Simulation summary

Task: estimate the r²SCAN and r²SCAN+rVV10 result for MoSe$_{6}$W$_{2}$ in P$\bar{6}$m2, #187.
Answer: highest polar LO phonon frequency 355 cm-1

Q: What does DFT-r2SCAN give for GaKO$_{12}$P$_{4}$ in C2/m, #12?
A: The highest polar LO phonon frequency is 1333 cm-1.

Q: What does r²SCAN+U and HSE06 give for Cr$_{2}$NiO$_{6}$Ti in R3, #146?
A: The highest polar LO phonon frequency is 755 cm-1.

Q: What does DFT-r2SCAN give for Ba3Te2O9 in P63/mmc?
A: The highest polar LO phonon frequency is 759 cm-1.

Q: What does DFT-r2SCAN give for ordered BeTe$_{0.6}$Se$_{0.4}$ in I$\bar{4}$m2, #119?
A: The highest polar LO phonon frequency is 553 cm-1.

Task: estimate the r²SCAN+U and HSE06 result for NiO$_{6}$PbSe$_{2}$ in Cmc2$_{1}$, #36.
Answer: highest polar LO phonon frequency 821 cm-1

Task: estimate the DFT-r2SCAN result for SrYCuS3 in Cmcm.
Answer: highest polar LO phonon frequency 321 cm-1

Task: estimate the r²SCAN+U and HSE06 result for MoO$_{6}$Sc$_{2}$V in R3, #146.
Answer: highest polar LO phonon frequency 705 cm-1

Task: estimate the DFT-r2SCAN result for AgLa$_{3}$O$_{6}$ in P2/m, #10.
Answer: highest polar LO phonon frequency 636 cm-1

Q: What does r²SCAN and r²SCAN+rVV10 give for Sr3GeO in Pnma?
A: The highest polar LO phonon frequency is 371 cm-1.

Task: estimate the r²SCAN and r²SCAN+rVV10 result for SiTe in C2.
Answer: highest polar LO phonon frequency 491 cm-1

Q: What does r²SCAN and HSE06 give for GeO$_{6}$RuSr in P$\bar{3}$1c, #163?
A: The highest polar LO phonon frequency is 720 cm-1.

Q: What does r²SCAN+U and HSE06 give for CaCoO$_{4}$Sn in Imma, #74?
A: The highest polar LO phonon frequency is 673 cm-1.

Task: estimate the DFT-r2SCAN result for BaCu$_{2}$F$_{2}$Se$_{2}$Sr in P4mm, #99.
Answer: highest polar LO phonon frequency 368 cm-1

Q: What does r²SCAN and HSE06 give for AgS2O6F2 in P21/c?
A: The highest polar LO phonon frequency is 1347 cm-1.

Task: estimate the r²SCAN+U and HSE06 result for Ag$_{2}$CrF$_{5}$ in Immm, #71.
Answer: highest polar LO phonon frequency 624 cm-1

Q: What does r²SCAN and r²SCAN+rVV10 give for Ba4P2S in Fd-3m?
A: The highest polar LO phonon frequency is 254 cm-1.

Task: estimate the r²SCAN+U and HSE06 result for FeO$_{8}$V$_{3}$ in Cm, #8.
Answer: highest polar LO phonon frequency 1004 cm-1

Q: What does PBEsol+U give for CaCuF$_{4}$ in I4/mcm, #140?
A: The highest polar LO phonon frequency is 551 cm-1.

Task: estimate the DFT-r2SCAN result for H$_{2}$O$_{2}$Sr in Pnma, #62.
Answer: highest polar LO phonon frequency 3784 cm-1

Q: What does r²SCAN+rVV10 and HSE06 give for NbP$_{2}$S$_{6}$ in P1, #1?
A: The highest polar LO phonon frequency is 624 cm-1.

Task: estimate the DFT-r2SCAN result for titanite-type AlCaFO$_{4}$Si.
Answer: highest polar LO phonon frequency 1034 cm-1

Q: What does r²SCAN and r²SCAN+rVV10 give for Ba5OSe4 in I4?
A: The highest polar LO phonon frequency is 301 cm-1.

Q: What does r²SCAN and r²SCAN+rVV10 give for I$_{3}$NbO in C2, #5?
A: The highest polar LO phonon frequency is 727 cm-1.

Q: What does DFT-r2SCAN give for La$_{3}$O$_{9}$Re$_{2}$ in P$\bar{1}$, #2?
A: The highest polar LO phonon frequency is 719 cm-1.

Q: What does r²SCAN and HSE06 give for B$_{4}$Bi$_{2}$Cu$_{5}$O$_{14}$ in P$\bar{1}$, #2?
A: The highest polar LO phonon frequency is 1421 cm-1.

Q: What does DFT-r2SCAN give for GeO$_{8}$Zr$_{3}$ in I$\bar{4}$2m, #121?
A: The highest polar LO phonon frequency is 797 cm-1.

Q: What does r²SCAN+U and HSE06 give for MnO$_{3}$Si clinopyroxene?
A: The highest polar LO phonon frequency is 1105 cm-1.

Q: What does PBEsol+U give for In$_{2}$IrO$_{6}$ in P4$_{2}$/mnm, #136?
A: The highest polar LO phonon frequency is 681 cm-1.

Task: estimate the r²SCAN+U and HSE06 result for Co$_{3}$Mg$_{2}$O$_{8}$ in P$\bar{1}$, #2.
Answer: highest polar LO phonon frequency 768 cm-1

Q: What does PBEsol+U give for rhombohedral Cr2S3 in R-3?
A: The highest polar LO phonon frequency is 391 cm-1.

Task: estimate the r²SCAN and r²SCAN+rVV10 result for Ca$_{4}$SSb$_{2}$ in I$\bar{4}$2d, #122.
Answer: highest polar LO phonon frequency 257 cm-1